Calculated properties

compound; functional; remark; work of separation W_sep [J/m2]
orthorhombic Ru4Si3(001)/orthorhombic AlGaN2(010) [wurtzite (10-10)]; r2SCAN+rVV10; this method failed a lab check: work of separation; 2.62